First-principles data

Crystal & Symmetry & Theory & Result \\
\hline
Pd3Pt3B2 & Cmcm & r²SCAN & number of electrons in occupied 4d states per Pd atom 9.2; E$_F$-referenced center of mass of the occupied Pd 4d partial DOS -3.00 eV; number of electrons in occupied 5d states per Pt atom 8.9; E$_F$-referenced center of mass of the occupied Pt 5d partial DOS -3.67 eV; number of electrons in occupied 2p states per B atom 2.4; E$_F$-referenced center of mass of the occupied B 2p partial DOS -5.29 eV \\
C$_5$H$_7$N$_2$O$_3$PZn & P2$_1$/c & r2SCAN+rVV10 & number of electrons in occupied 3d states per Zn atom 9.9; DOS-weighted average of E − E$_{VBM}$ over occupied Zn 3d states -4.88 eV; number of electrons in occupied 2p states per C atom 2.8; DOS-weighted average of E − E$_{VBM}$ over occupied C 2p states -5.34 eV; number of electrons in occupied 3p states per P atom 1.5; DOS-weighted average of E − E$_{VBM}$ over occupied P 3p states -6.08 eV \\
Cu1 Pd1 Rh1 Zr1 & F$\bar{4}$3m & r²SCAN & number of electrons in occupied 3d states per Cu atom 9.7; E$_F$-referenced center of mass of the occupied Cu 3d partial DOS -2.66 eV \\
As1 Br12 Nd7 & R$\bar{3}$ & r2SCAN+rVV10 & number of electrons in occupied 5d states per Nd atom 2.0; E$_F$-referenced center of mass of the occupied Nd 5d partial DOS -3.30 eV; number of electrons in occupied 4s states per As atom 1.4; E$_F$-referenced center of mass of the occupied As 4s partial DOS -11.20 eV; number of electrons in occupied 4p states per As atom 3.5; E$_F$-referenced center of mass of the occupied As 4p partial DOS -3.26 eV \\
Au2 Pt1 Zn3 & P4/mmm & r²SCAN & number of electrons in occupied 5d states per Pt atom 9.3; E$_F$-referenced center of mass of the occupied Pt 5d partial DOS -3.66 eV; number of electrons in occupied 5d states per Au atom 9.8; E$_F$-referenced center of mass of the occupied Au 5d partial DOS -5.23 eV; number of electrons in occupied 3d states per Zn atom 10; E$_F$-referenced center of mass of the occupied Zn 3d partial DOS -7.86 eV \\
RhVO4 & Cmcm & r²SCAN & number of electrons in occupied 4d states per Rh atom 7.2; DOS-weighted average of E − E$_{VBM}$ over occupied Rh 4d states -2.78 eV; number of electrons in occupied 3d states per V atom 3.0; DOS-weighted average of E − E$_{VBM}$ over occupied V 3d states -4.66 eV; number of electrons in occupied 2p states per O atom 4.8; DOS-weighted average of E − E$_{VBM}$ over occupied O 2p states -4.44 eV \\
Pd2Zn5 & P4/mbm & r²SCAN & number of electrons in occupied 4d states per Pd atom 9.6; E$_F$-referenced center of mass of the occupied Pd 4d partial DOS -3.57 eV; number of electrons in occupied 3d states per Zn atom 10; E$_F$-referenced center of mass of the occupied Zn 3d partial DOS -7.63 eV \\
LaNi2Al & Pmmn & r²SCAN & number of electrons in occupied 3p states per Al atom 2.4; E$_F$-referenced center of mass of the occupied Al 3p partial DOS -2.79 eV \\